First-principles data

When Cs$_2$SnPbCl$_6$ in #123 is calculated with optB88-vdW, the electron band mass is 0.24 m_0.
We ran PBE on MgGa$_2$O$_4$ (magnesium gallate) in #160 (remark: doubtful: it includes the strain energy of another functional's geometry) and found that its formation energy per atom is -2.08 eV per atom.
When AgAl3 in Pm-3m is calculated with MACE-MPA-0 (machine-learned potential), the average volume per atom is 16.7 Å³/atom.
We ran PBEsol on TaVCo$_4$ in #216 (uniaxial strain ε = -1.2% along [001]) (remark: doubtful) and found that its net magnetic moment μ is 0.09 Bohr magnetons per atom.